Simulation summary

Al1 Ca1 Ga1 La1 (F-43m) / r2SCAN meta-GGA / interband ε2 at 3 eV: 7.6 / interband ε2 at 5 eV: 5.1